Computed values

compound; symmetry; case; method; remark; formation enthalpy [eV]
Sn3Ge8Si; Cm, #8; neutral Sn self-interstitial, 36-atom host supercell, chemical potentials taken from the elemental phases; r2SCAN+D3(BJ); doubtful; 3.0
InAl5As6; P1, #1; neutral Al on the As site (site 3 of 3), 36-atom host supercell, chemical potentials taken from the elemental phases; r2SCAN+D3(BJ); doubtful: it includes the strain energy of another functional's geometry; 3.9
MgGa3; I4/mmm; neutral Mg vacancy, 36-atom cell, Mg-rich; MACE-MPA-0 (machine-learned potential); -; 0.6
In5Al3N8; Pm, #6; neutral In on the Al site (site 2 of 2), 32-atom host supercell, chemical potentials taken from the elemental phases; DFT (PBEsol); -; 3.2
PdAu14In; Amm2, #38; neutral interstitial H atom, 32-atom host supercell, chemical potentials taken from the elemental phases; DFT (PBEsol); -; 0.5
ScRu6P4; P-6m2, #187; neutral P vacancy (6-fold site), 33-atom host supercell, chemical potentials taken from the elemental phases; DFT (r2SCAN); -; 4.6
CdAl4P4Se; R3m; neutral Al vacancy (site 4 of 4), 40-atom cell, from the pure elements; SOGGA; -; 4.8
Pt2PdAl; P4/mbm; neutral Pt-on-Pd antisite, 32-atom cell, from the pure elements; PET-OMat-S (machine-learned potential); -; 0.0
SnSi5CGe5; Pmm2, #25; neutral C on the Sn site, 48-atom host supercell, chemical potentials taken from the elemental phases; DFT (r2SCAN); -; 1.3
SrPb3Ti4O12; Amm2; neutral O interstitial, 40-atom cell, from the pure elements; hybrid DFT (HSE06); doubtful: the cell isn't fully relaxed; 1.4
Ti5Mo5Ge3Si3; Cm; neutral Ti-on-Mo antisite (4-fold site), 32-atom cell, from the pure elements; hybrid DFT (HSE06); doubtful: it includes the strain energy of another functional's geometry; -1.1
Ca7In3O2; Cmmm, #65; neutral In vacancy (next to 10 Ca and 2 In), 24-atom host supercell, chemical potentials taken from the elemental phases; DFT (r2SCAN); -; 2.5
In7N2PAs4; Imm2, #44; neutral P on the In site (site 5 of 7), 28-atom host supercell, chemical potentials taken from the elemental phases; DFT (LDA); doubtful: it includes the strain energy of another functional's geometry; 0.4
Au3Cu5; Cmmm, #65; neutral Cu vacancy (site 1 of 3), 32-atom host supercell, Cu-rich regime; DFT (r2SCAN); -; 0.8
TaNbW2Se8; P3m1, #156; neutral Se vacancy (site 2 of 8), 36-atom host supercell, chemical potentials taken from the elemental phases; PET-OMAD-S (machine-learned potential); doubtful: it includes the strain energy of another functional's geometry; 3.6
ScHfMo4; F-43m; neutral Sc vacancy, 24-atom cell, from the pure elements; DFT (PBEsol); -; 5.3